Computed values

Calculations on aluminum-doped Hf0.5Zr0.5O2, antipolar orthorhombic phase (Pbca), 12.5% of cation sites doped, 3.12% of oxygen sites vacant as compensation (in-plane lattice fixed to the polar phase's (111) plane at -2% biaxial strain, most stable orientation of this phase, one Hf14Zr14Al4O62 special quasirandom structure) with r2SCAN+rVV10 yield a mean net Bader charge of Al of 2.60 e, a mean net Bader charge of Hf of 2.71 e, a mean net Bader charge of Zr of 2.68 e and a mean net Bader charge of O of -1.39 e.
With PBEsol on HSE06 geometries, we obtain for Pt_Si-Li_i in Si (charge 0, spin 1/2, about C1 symmetry, nucleus: Si with 4 Si at 2.34 to 2.36 Å, 3.81 Å from the atom with the most spin) (remark: the ground state is unsure; the isotropic part lacks core polarization) an isotropic ²⁹Si hyperfine parameter A_iso of -21.7 MHz and an anisotropic ²⁹Si hyperfine constant b (A∥ = a + 2b) of -3.41 MHz.
With r2SCAN+rVV10//rev-vdW-DF2, we obtain for CHCHCCHCH* + O* → CHCHCCHC* + OH* on Rh(100) (remark: the same calculation in rev-vdW-DF2 missed its lab check) a ΔE‡ from the separately adsorbed reactants of 0.85 eV.
Calculations on the reaction O-Ti(NMe2)3* + H2O → O-Ti(NMe2)2(OH)* + HNMe2 (co-reactant's ligand exchange; following O-H* + Ti(NMe2)4 → O-Ti(NMe2)3* + HNMe2; the grafted Ti is bonded to one O and one OH of the surface) on hydroxylated h-La2O3(0001) with 10.0 OH/nm² (in-plane supercell area 1.20 nm²) with HSE06-D3(BJ)//r2SCAN+rVV10 (remark: not checked against measurements) yield a reactant adsorption energy (negative if bound) of -0.63 eV, an overall reaction energy, from separated reactants to separated products of -0.43 eV, an E_rxn at the most stable site found (separated products vs. separated reactants) of -0.62 eV, a reaction energy from separated reactants to adsorbed products, before desorption of -0.61 eV and an energy of desorption of the gaseous product of 0.18 eV.
With PBEsol ΔSCF on HSE06 geometries, we obtain for an O atom (bonded to 2 Si at 1.61 to 1.64 Å with an angle of 149°; 2.4 Å from the defect's centre; 0.4 Å into the amorphous SiO2 from the interface) at interstitial H (charge +1; 0.6 Å into the Si from the interface) in a stack of SiO2/Si(110) stack (remark: atoms' shifts narrowly missed their lab check; one small model of the interface) a ΔBE(O 1s) vs. the interior mean of defect-free amorphous SiO2 of -0.28 eV, an initial-state (IS) core-level shift ΔEIS of O 1s, with the mean binding energy inside the defect-free amorphous SiO2 taken as zero of 0.79 eV and a final-state contribution to the O 1s core-level shift relative to the mean line inside defect-free amorphous SiO2 of -1.07 eV.
With HSE06, we obtain for Nb_Hf-Si_Hf in monoclinic HfO2 (charge -1, spin 1, about C1 symmetry, nucleus: Hf with 7 O at 2.05 to 2.27 Å, 3.46 Å from the atom with the most spin) a net spin within the atom's Voronoi cell of 0.006 electrons and a d-orbital spin population in the atom's PAW sphere of 0.005 electrons.
With PBEsol, we obtain for the band of the bend of OH bonded to Si (mixed with the Si-O stretch of OH bonded to Si; bend of OH bonded to Hf and Si; the higher in wavenumber of 2 such; one mode per cell) at the reacting site after the step Hf-O-H* + AlMe3 → Hf-O-AlMe2* + CH4 (earlier: HfCl4 binds at O-H and loses Cl as HCl, then H2O replaces the grafted group's Cl with OH, releasing HCl (three times)) on (101) surface of α-cristobalite SiO2 with 4.9 Q³ silanols/nm² (1.6 nm² per periodic cell) (remark: such values missed their lab check in r2SCAN+rVV10; the product may have lower forms) a harmonic vibrational frequency of 1069 cm⁻¹.
Calculations on an O atom (bonded to 3 In and 1 Zn; 3.58 Å from the defect) at an O vacancy holding two H (charge 0; as two H on metals; the missing O was bonded to 1 In and 3 Zn; nearest metals In at 2.0 Å, Zn at 2.1 Å, Zn at 2.1 Å, Zn at 2.3 Å and In at 3.3 Å) in amorphous In-Zn oxide (In:Zn = 1:3) with r²SCAN (remark: not checked against measurements; a learned potential made the glass; with the core hole its sign may differ) yield an initial-state O 1s binding energy relative to the average for oxygen in the defect-free film of 0.04 eV and an O 1s binding energy shift without final-state effects, relative to the same atom in the absence of the defect of 0.11 eV.
Calculations on Ca on Al's site in wurtzite AlN (space group P63mc) (charge +1, spin 1, about Cs symmetry, nucleus: Al with 4 N at 1.85 to 1.94 Å, 1.94 Å from the atom with the most spin, mean of 2 alike) with HSE06 (remark: the isotropic part lacks core polarization) yield a ²⁷Al isotropic hyperfine coupling constant of -11.2 MHz and a ²⁷Al anisotropic hyperfine constant b (A∥ = a + 2b) of 0.48 MHz.
Calculations on wz-GaN:Sr,Ti with 4.17% Sr and 4.17% Ti as percentages of all cation sites (zero stress, one Ga44Sr2Ti2N48 SQS supercell, coherent switching path through the planar layered-hexagonal structure) with r2SCAN+rVV10 yield an average displacement of the anions with respect to the cations of 1.275 Å and an effective charge of an anion over its travel of -2.98 e.
With HSE06 (partly with r2SCAN force constants) + T-matrix and Boltzmann transport, we obtain for Fe on B's site in BN (space group F-43m) (charge -2, 3 unpaired electrons, no free-carrier scattering, 1e20 defects/cm³, 300 K, relaxation-time approximation) (remark: the same calculation in r2SCAN missed its lab check on dopants that give free carriers; the defect's scattering is probably a little low; leaves out scattering by the defect's spin or reorientation; from a small supercell, whose images affect the defect strongly) an upper cutoff frequency for 50% of the cumulative phonon thermal conductivity of 9.1 THz and a phonon mean-free-path threshold below which 50% of heat conduction occurs of 130 nm.
Calculations on Ag_Zn-Mg_Zn in ZnO (charge +1, spin 1, about C1 symmetry, nucleus: Mg with 4 O at 1.93 to 1.96 Å, part of the defect, 3.35 Å from the atom with the most spin) with HSE06 (remark: the isotropic part lacks core polarization) yield a ²⁵Mg A-tensor eigenvalue closest to zero of 0.23 MHz, a magnesium-25 hyperfine interaction along the principal axis of second-strongest coupling of 0.48 MHz and a magnesium-25 hyperfine interaction along the principal axis of strongest coupling of 0.49 MHz.
Calculations on interfacial diffusion of P at the Cu(111)/β-Si3N4(0001) coincidence interface (domain-matched at 9:1 surface unit cells, 0° twist, Si3N4 carrying strains of -0.3% and -0.3%) with RPBE (remark: the same calculation in r2SCAN missed its lab check; an idealized interface) yield a vacancy-mediated migration barrier of substitutional P on Cu sites along [-101], as an P–vacancy pair of 0.89 eV and a vacancy-mediated migration barrier of substitutional P on Cu sites along [1-21], as an P–vacancy pair of 0.89 eV.
Calculations on nonpolar orthorhombic Pbcn Hf0.5Zr0.5O2 co-doped with 3.12% La on the cation sublattice and 1.56% H on the anion sublattice (fully relaxed Zr16Hf15LaO63H supercell, one special quasi-random structure) with HSE06 on r2SCAN+rVV10 geometries (remark: not checked against measurements) yield an energy difference from the polar Pca2_1 phase, E − E(Pca2_1) of 25.5 meV per formula unit.
With r²SCAN, we obtain for an O atom (bonded to 1 Ga and 3 Zn; 2.92 Å from the defect) at an O vacancy holding two H (charge 0; as two H on metals; the missing O was bonded to 2 Ga and 2 Zn; nearest metals Zn at 1.9 Å, Ga at 2.0 Å, Ga at 2.1 Å, Zn at 2.4 Å and Zn at 3.4 Å) in amorphous In-Ga-Zn-O (In:Ga:Zn = 1:3:2) (remark: not checked against measurements; a learned potential made the glass; with the core hole its sign may differ) an initial-state O 1s binding energy relative to the average for oxygen in the defect-free film of 0.23 eV and an O 1s binding energy shift without final-state effects, relative to the same atom in the absence of the defect of -0.07 eV.
With rev-vdW-DF2, we obtain for the reaction Si3H8* → SiH3SiHSiH3* + H* on Co/Si-terminated CoSi(100) precovered with 13.7 Si per nm² (1.17 nm² cell) (remark: not checked against measurements) a reaction energy relative to isolated adsorbed species, without coadsorbate interactions of -1.09 eV.